Calculated properties

transition-state theory on RPBE//r2SCAN+rVV10 gives the reaction O-H* + SiMe2Cl2 → O-SiMe2Cl* + HCl (first ligand exchange) on (101) surface of α-cristobalite SiO₂ with 4.9 Q³ silanols per nm² (computational cell spanning 1.63 nm^2) (remark: r2SCAN+rVV10 missed its lab check on barriers) a common logarithm of the reaction rate in s⁻¹ per open site under 1 Torr of reactant gas at 100 °C of -17.8, a common logarithm of the reaction rate in s⁻¹ per open site under 1 Torr of reactant gas at 200 °C of -14.0, a common logarithm of the reaction rate in s⁻¹ per open site under 1 Torr of reactant gas at 300 °C of -11.5 and a common logarithm of the reaction rate in s⁻¹ per open site under 1 Torr of reactant gas at 400 °C of -9.7.
transition-state theory on rev-vdW-DF2//r2SCAN+rVV10 predicts that the reaction N-SiI3* + NH3 → N-SiI2(NH2)* + HI (co-reactant's ligand exchange; following N-H* + SiI4 → N-SiI3* + HI; the grafted Si is bonded to one NH of the surface) on β-Si₃N₄(0001) surface with 6.0 NH₂/nm² and 6.0 NH/nm² (computational cell spanning 1.50 nm^2) (remark: r2SCAN+rVV10 missed its lab check on barriers) has a common logarithm of the reaction rate in s⁻¹ per open site under 1 Torr of reactant gas at 100 °C of -1.2, a common logarithm of the reaction rate in s⁻¹ per open site under 1 Torr of reactant gas at 200 °C of -0.7, a common logarithm of the reaction rate in s⁻¹ per open site under 1 Torr of reactant gas at 300 °C of -0.4, a common logarithm of the reaction rate in s⁻¹ per open site under 1 Torr of reactant gas at 400 °C of -0.1, a log10 k for the surface reaction of the adsorbed reactant (k in s⁻¹, 100 °C) of 6.1 and a log10 k for the surface reaction of the adsorbed reactant (k in s⁻¹, 200 °C) of 7.5.
transition-state theory on HSE06-D3(BJ)//r2SCAN+rVV10 with a ωB97M-V cluster correction gives the etch step (*Ge)2(*GeH)Ge• + CHF3(g) → (*Ge)2(*GeH)GeF + CHF2(g) (the dangling bond taking F from CHF3) on (2×1) Ge(100) with one hydrogen atom chemisorbed on each atom of the surface dimers (lateral cell size: 1.28 nm²) (remark: r2SCAN+rVV10 missed its lab check on barriers; semilocal DFT tends to lower or remove radicals' barriers) a log10 of the elementary-step rate per free surface site in s⁻¹ from the gas at p = 1 Torr and T = 25 °C of -25.5, a log10 of the elementary-step rate per free surface site in s⁻¹ from the gas at p = 1 Torr and T = 250 °C of -13.0, a log10 of the elementary-step rate per free surface site in s⁻¹ from the gas at p = 1 Torr and T = 600 °C of -6.2, a log₁₀ of the surface reaction rate constant k (s⁻¹) from the adsorbed state at 25 °C of -17.6 and a log₁₀ of the surface reaction rate constant k (s⁻¹) from the adsorbed state at 250 °C of -4.4.
transition-state theory on HSE06-D3(BJ)//r2SCAN+rVV10 with a CCSD(T) cluster correction predicts that the etch step (*Si)2(*SiH)SiH + CF3(g) → (*Si)2(*SiH)Si• + CHF3(g) (CF3• taking H) on (2×1) Si(100) with one hydrogen atom chemisorbed on each atom of the surface dimers (lateral cell size: 1.18 nm²) (remark: this method missed its lab check on barriers; semilocal DFT tends to lower or remove radicals' barriers) has a log10 of the elementary-step rate per free surface site in s⁻¹ from the gas at p = 1 Torr and T = 25 °C of 2.0, a log10 of the elementary-step rate per free surface site in s⁻¹ from the gas at p = 1 Torr and T = 250 °C of 2.3, a log10 of the elementary-step rate per free surface site in s⁻¹ from the gas at p = 1 Torr and T = 600 °C of 2.7 and a log₁₀ of the surface reaction rate constant k (s⁻¹) from the adsorbed state at 25 °C of 10.5.